Relaxed structures from a DFT study of SiHCl adsorbed on Sc/Si-terminated ScSi(010) (axes c < a < b)

They can include metastable forms and reference structures, such as a clean host or a free molecule. Learned potentials proposed many of the starting structures, and made any amorphous part.

A slab (ClHSc32Si33), relaxed in rev-vdW-DF2 with the first 32 atoms held:
67
Lattice="10.8048 0 0 -0.896 10.7675 0 0 0 25" pbc="T T F"
Sc 0.619 0.673 6
Sc 6.022 0.673 6
Sc 3.096 3.365 6
Sc 8.499 3.365 6
Sc 0.171 6.057 6
Sc 5.574 6.057 6
Sc 2.648 8.749 6
Sc 8.051 8.749 6
Si 3.321 0.673 6.562
Si 8.723 0.673 6.562
Si 0.395 3.365 6.562
Si 5.798 3.365 6.562
Si 2.873 6.057 6.562
Si 8.275 6.057 6.562
Si -0.053 8.749 6.562
Si 5.35 8.749 6.562
Si 4.559 2.019 8.182
Si 9.961 2.019 8.182
Si 1.634 4.711 8.182
Si 7.036 4.711 8.182
Si 4.111 7.403 8.182
Si 9.514 7.403 8.182
Si 1.186 10.095 8.182
Si 6.588 10.095 8.182
Sc 1.858 2.019 8.744
Sc 7.26 2.019 8.744
Sc 4.335 4.711 8.744
Sc 9.738 4.711 8.744
Sc 1.41 7.403 8.744
Sc 6.812 7.403 8.744
Sc 3.887 10.095 8.744
Sc 9.289 10.095 8.744
Sc 9.948 2.022 10.94
Sc 1.623 4.72 10.933
Sc 7.039 4.703 10.943
Sc 4.107 7.416 10.94
Sc 9.513 7.403 10.925
Sc 1.194 10.093 10.943
Sc 6.594 10.089 10.915
Sc 4.563 2.015 10.957
Si 1.83 1.997 11.493
Si 7.263 2.023 11.498
Si 4.354 4.741 11.493
Si 9.722 4.705 11.505
Si 1.414 7.419 11.505
Si 6.806 7.391 11.499
Si 3.883 10.092 11.499
Si 9.301 10.102 11.499
Si 3.09 3.371 12.967
Si 6.076 0.623 13.056
Si 0.136 6.09 13.097
Si 8.057 8.743 13.149
Si 0.629 0.667 13.166
Si 8.476 3.356 13.189
Si 5.58 6.048 13.166
Si 2.655 8.772 13.189
Sc 8.726 0.659 13.587
Sc 8.269 6.057 13.587
Sc 5.364 8.747 13.587
Sc -0.053 8.754 13.587
Sc 0.445 3.409 13.672
Sc 2.833 6.003 13.672
Sc 3.4 0.766 13.771
Sc 5.712 3.278 13.771
H 1.577 4.763 14.818
Si 2.738 3.694 15.324
Cl 4.883 1.721 15.742
